Calculated properties

## MgO [Fm-3m], vacancy of Mg next to a vacancy of O, charge -1, spin 1/2, about C4v symmetry, nucleus: Mg with 5 O at 2.04 to 2.09 Å, with the most spin
r2SCAN on HSE06 geometries results
remark: the isotropic part lacks core polarization
isotropic ²⁵Mg hyperfine coupling a: -21.0 MHz
axial ²⁵Mg hyperfine coupling b (A∥ = a + 2b): -2.22 MHz